DFT results

- triclinic Mg₂B₂O₅: r2SCAN compression modulus 129 GPa
- ZrCuSn₂ (P4/nmm): r2SCAN compression modulus 101 GPa
- Ta₂MoPd (P4/mmm): r2SCAN compression modulus 226 GPa
- C₂₀H₂₄N₂O₁₄Rb₂ (P-1): r2SCAN+rVV10 compression modulus 20 GPa
- LuCrO₄ (I4₁22): r2SCAN+U compression modulus 149 GPa
- Sr2AuP2 (C2/m): r2SCAN+rVV10 compression modulus 63 GPa
- Mg8Ni2Pd (C2/m): r2SCAN compression modulus 54 GPa
- Sr₂OsH₆ (Fm-3m): r2SCAN compression modulus 54 GPa